First-principles data

Task: estimate the r²SCAN result for La4AuIn [#11].
Answer: principal EFG component V_zz at the Au site 33.2 ×10²¹ V/m², EFG asymmetry (Au) 0.32, magnitude of e²qQ/h at the Au site 440 MHz and highest pure quadrupole resonance frequency of gold 224 MHz

Q: What does r²SCAN give for Ca2RhIr2 [Immm]?
A: The principal EFG component V_zz at the Ir site is -17.6 ×10²¹ V/m², the EFG asymmetry (Ir) is 0.15, the magnitude of e²qQ/h at the Ir site is 348 MHz and the highest pure quadrupole resonance frequency of iridium is 175 MHz.

Task: estimate the r²SCAN+rVV10 result for CuHgSI [#33].
Answer: principal EFG component V_zz at the Hg site -56.0 ×10²¹ V/m² and EFG asymmetry (Hg) 0.17

Task: estimate the r²SCAN result for Mg5AuIn4 [P4/mmm].
Answer: principal EFG component V_zz at the Au site 6.58 ×10²¹ V/m², EFG asymmetry (Au) 0.00, magnitude of e²qQ/h at the Au site 87.0 MHz and highest pure quadrupole resonance frequency of gold 43.5 MHz